With evGW0@r²SCAN, we obtain for zirconium tungstate (space group C2/m) a calculated band gap of 5.16 eV. In experiments on ZrW2O8 (P213), the band gap is 4.0 eV (powder). With HSE06, we obtain for a (100)-oriented Fr$_4$OCl$_2$ surface (space group I4/mmm) (film 11.6 angstroms in thickness) a calculated band gap of 1.58 eV. With HSE06+D3(BJ), we obtain for Al$_3$B$_5$N$_5$P$_3$ (space group Cm) a calculated band gap of 1.55 eV. With LDA, we obtain for SnPt$_3$S$_2$Se$_6$ (space group Pm) a calculated band gap of 0.42 eV. With LDA, we obtain for a (311)-oriented L12 Ni$_3$Fe surface (film 5.3 angstroms in thickness) a calculated band gap of 0.00 eV. With HSE06, we obtain for a (010)-oriented ZrPd$_2$Si$_2$ surface (space group Cmc2$_1$) (film 22.4 angstroms in thickness) a calculated band gap of 0.00 eV. With WC, we obtain for a (11$\bar{2}$0)-oriented Ga$_2$Al$_2$BAs$_5$ surface (space group R3m) (film 7.8 angstroms in thickness) a calculated band gap of 0.98 eV. Calculations on a (100)-oriented BaCu$_8$P$_4$ surface (space group P$\bar{1}$) (film 15.1 angstroms in thickness) with HSE06 yield a calculated band gap of 0.00 eV. With HISS, we obtain for Ti$_4$CuNiAl$_6$ (space group P$\bar{3}$m1) a calculated band gap of 0.00 eV. With HSE06, we obtain for a (101) film of Mn2Co4Ga2C (about 8 Å thick (on the ordered crystal's own axes), with Fe for the outermost Co) a calculated band gap of 0.00 eV. Calculations on CdHg$_4$Se$_2$Te$_3$ (space group R3m) with HSE12s yield a calculated band gap of 0.00 eV. Calculations on Al5P2AsSb2 (space group Imm2) with HSE06 yield a calculated band gap of 1.33 eV. With PBEsol, we obtain for a (101) film of Y4ZnAl (about 10 Å thick, with Sc for the outermost Y) a calculated band gap of 0.00 eV. With HSE06, we obtain for a (110)-oriented MgPdAu$_6$ surface (space group Fmmm) (film 9.3 angstroms in thickness) a calculated band gap of 0.00 eV. Calculations on La$_8$SbPTe$_6$ (space group C2/m) with HSE06 yield a calculated band gap of 0.00 eV. Calculations on a (001)-oriented TiTa$_2$W$_2$Mo$_4$ surface (space group C2/m) (film 13.4 angstroms in thickness) with PBEsol yield a calculated band gap of 0.00 eV. With r²SCAN+SOC, we obtain for a (110)-oriented Ta$_5$W$_4$Ru surface (space group P4/mmm) (film 4.5 angstroms in thickness) a calculated band gap of 0.00 eV. Calculations on a (100)-oriented Al$_5$P$_3$As$_2$ surface (space group C2) (film 17.6 angstroms in thickness) with LDA yield a calculated band gap of 0.48 eV. With TM, we obtain for Mo$_2$As$_3$ (space group P2$_1$/m) a calculated band gap of 0.00 eV. Calculations on CdZn$_2$HgSe$_4$ (space group I$\bar{4}$) with PBEsol yield a calculated band gap of 0.36 eV. Calculations on ecandrewsite (zinc metatitanate) with HSE06 yield a calculated band gap of 4.83 eV. Measurements on it find a band gap of 3.1 eV. Calculations on a (110)-oriented CaNiIn$_4$ surface (space group Cmcm) (film 4.2 angstroms in thickness) with HSE06 yield a calculated band gap of 0.00 eV. Calculations on a (010)-oriented Ba$_2$GeO$_2$S$_2$ surface (space group P2$_1$/m) (film 9.2 angstroms in thickness) with PBEsol yield a calculated band gap of 3.00 eV. With HSE06, we obtain for FeCo$_2$Ni (space group R3m) a calculated band gap of 0.00 eV.